Computed values

compound  space group  case  functional  remark  formation enthalpy [eV]
SnSSe  P6₃mc  neutral Sn antisite on the Se site, 24-atom supercell, referenced to the pure elements  rVV10  doubtful: a label or description may not fit the structure that was computed  0.32
TiNbZn2  P4/mmm  neutral Ti vacancy, 32-atom cell, from the pure elements  r2SCAN+SOC  doubtful: it includes the strain energy of another functional's geometry  2.65
intermetallic La₂Pt₃IrSn₄  C222  neutral vacancy on the Sn sublattice (site 1 of 3), 30-atom supercell, referenced to the pure elements  MACE-MPA-0 (machine-learned potential)  -  1.86
intermetallic RhCo₂Pt  P4/mmm  neutral interstitial H atom, 32-atom supercell, referenced to the pure elements  MACE-MPA-0 (machine-learned potential)  -  0.30
Ta3Nb5  P4/mmm  neutral Nb vacancy (site 3 of 3), 32-atom cell, Nb-rich  GGA-PBEsol  -  3.03
InAlPSb  Cm  neutral P vacancy (site 2 of 4), 32-atom cell, from the pure elements  MACE-MPA-0+D3(BJ) (machine-learned potential)  -  2.91
intermetallic Zr₂NbAu  P4/mmm  neutral Au antisite on the Nb site, 32-atom supercell, referenced to the pure elements  BEEF-vdW  doubtful: it includes the strain energy of another functional's geometry  -0.55
intermetallic HfPtAl  P31m  neutral vacancy on the Pt sublattice (next to 6 Al and 3 Hf), 27-atom supercell, referenced to the pure elements  rev-vdW-DF2  doubtful: it includes the strain energy of another functional's geometry  3.49
zinc tin selenide Zn₂SnSe₄  I-42m  neutral vacancy on the Sn sublattice, 35-atom supercell, referenced to the pure elements  r2SCAN+rVV10  doubtful: it includes the strain energy of another functional's geometry  2.99
InGa₃AsSb₃  Cm  neutral vacancy on the Sb sublattice (next to 5 Ga and 2 Sb), 32-atom supercell, referenced to the pure elements  LDA  doubtful: it includes the strain energy of another functional's geometry  0.87
tungsten chromium bismuth oxide WCr₂BiO₈  Cmmm  neutral vacancy on the Cr sublattice, 24-atom supercell, referenced to the pure elements  GGA-PBEsol  doubtful  4.54
intermetallic MoPtNi₂  I4/mmm  neutral vacancy on the Ni sublattice, 32-atom supercell, referenced to the pure elements  HSE06  doubtful: it includes the strain energy of another functional's geometry  1.70
gallium telluride Ga₇Te₁₀  R32  neutral vacancy on the Te sublattice (site 1 of 5), 34-atom supercell, Ga-rich conditions  rSCAN  doubtful: it includes the strain energy of another functional's geometry  2.25
In₃Ga₃P₄As₂  Pmm2  neutral interstitial O atom, 24-atom supercell, referenced to the pure elements  MACE-MPA-0 (machine-learned potential)  -  -1.71
intermetallic ZrV₄Ru₅  P4/mmm  neutral interstitial H atom, 40-atom supercell, referenced to the pure elements  r²SCAN  -  -0.38
intermetallic Y₂Pd₂Al  P4/mbm  neutral interstitial H atom, 30-atom supercell, referenced to the pure elements  r2SCAN+SOC  doubtful: it includes the strain energy of another functional's geometry  -0.28
WCl₃Br  Immm  neutral Cl antisite on the Br site, 30-atom supercell, referenced to the pure elements  r2SCAN+D3(BJ)  -  -0.31
Ga4NP3  P3m1  neutral P-on-Ga antisite (site 2 of 4), 32-atom cell, from the pure elements  vdW-DF  doubtful: it includes the strain energy of another functional's geometry  1.89
Mg3Sn5O8  Pm  neutral Sn-on-Mg antisite (site 2 of 3), 32-atom cell, from the pure elements  PBEsol+D3(BJ)  doubtful: it includes the strain energy of another functional's geometry  4.00
rubidium zinc arsenide RbZn₄As₃  P4/mmm  neutral interstitial F atom, 32-atom supercell, referenced to the pure elements  WC  doubtful: it includes the strain energy of another functional's geometry  -2.71
InAl2BN4  P-42m  neutral N vacancy, 32-atom cell, from the pure elements  SevenNet-0+D3(BJ) (machine-learned potential)  -  1.97
SrPd6Si4  P-6m2  neutral Pd vacancy (11-fold site), 33-atom cell, from the pure elements  MACE-MPA-0 (machine-learned potential)  -  2.07
Y2Ta2C3  P-1  neutral Y-on-Ta antisite, 35-atom cell, from the pure elements  GGA-PBEsol  -  1.24
PbCdZn6Se8  P-42m  neutral Zn vacancy (site 2 of 3), 32-atom cell, from the pure elements  r2SCAN+SOC  doubtful: it includes the strain energy of another functional's geometry  1.78